SevenNet-0 (machine-learned potential) run on Sc4RuPd3 intermetallic (space group #123), (110) surface, 11.3 Å film finished: surface energy σ = 1.07 J/m^2